r2SCAN run on TiCl3, sheet finished: largest spin moment on one atom = 0.885 μB
rev-vdW-DF2 run on orthorhombic cadmium metasilicate (Pmma, #51) finished: formation energy = -2.10 eV per atom; vs lab value: CdSiO3 (phase not stated): formation enthalpy = -1189 kJ/mol, or -2.465 eV/atom (298 K)
rVV10 run on monoclinic Ta₄ReSe₁₀ (Cm, #8) finished: calculated band gap = 0.00 eV
SevenNet-0 (machine-learned potential) run on hexagonal SrIr₃Zn₂ (P6/mmm, #191) finished: formation energy = -0.22 eV per atom
PET-OMat-S (machine-learned potential) run on orthorhombic Zr₃B₄ (Immm, #71) finished: shear modulus (Hill average) = 160.9 GPa, Young's modulus (Hill average) = 373.7 GPa, Poisson's ratio (Hill average) = 0.162, longitudinal speed of sound in a polycrystal = 8.027 km/s, transverse speed of sound in a polycrystal = 5.100 km/s, elastic Debye temperature = 726.2 K
EAM (force field) run on orthorhombic Co₃PdPt₂ (Amm2, #38) finished: shear modulus (Hill average) = 49.14 GPa, Young's modulus (Hill average) = 137.2 GPa, Poisson's ratio (Hill average) = 0.395, longitudinal speed of sound in a polycrystal = 4.411 km/s, transverse speed of sound in a polycrystal = 1.835 km/s, elastic Debye temperature = 264.4 K
PET-OMAD-S (machine-learned potential) run on monoclinic PbSnSTe (P2₁/m, #11) finished: formation energy = -0.40 eV per atom
EAM (force field) run on tetragonal Ta₂Mo₅ (I4/mmm, #139) finished: bulk modulus = 242 GPa
PBEsol run on orthorhombic Sc₂In₂SbTe₃ (Imm2, #44) finished: formation energy = -0.66 eV per atom
PBEsol run on orthorhombic CoNiAgCu (Pmm2, #25) finished: Poisson's ratio (Hill average) = 0.350, longitudinal speed of sound in a polycrystal = 5.057 km/s, transverse speed of sound in a polycrystal = 2.428 km/s, elastic Debye temperature = 352.0 K
PBEsol run on monoclinic Pb₃CdSSe₃ (Cm, #8) finished: formation energy = -0.52 eV per atom
BEEF-vdW run on rhombohedral Pd₈Ga₆SnGe (R3, #146), biaxial ε∥ = +1%, (0001) plane finished: density of states within about 0.4 eV of the Fermi level = 0.242 states/eV per atom, energy relative to the unstrained cell = 1.723 meV/atom, mean in-plane stress, positive in tension = 1.647 GPa
BEEF-vdW run on Y4PdAu2Zn (R-3m) finished: density of states within about 0.2 eV of the Fermi level = 0.642 states/eV per atom
MS1 run on tetragonal ScMnPd₂ (P4/mmm, #123) finished: magnetic moment = 0.98 μB per atom
r2SCAN run on tetragonal WMo₂Pt₂ (I4mm, #107) finished: volume = 15.6 Å³ per atom
PBEsol run on orthorhombic CoFeBi₂O₈ (Cmmm, #65) finished: density of states within about 0.4 eV of the Fermi level = 0.481 states/eV per atom, spin polarisation near the Fermi level = -47.31 %, largest spin moment on one atom = 1.974 μB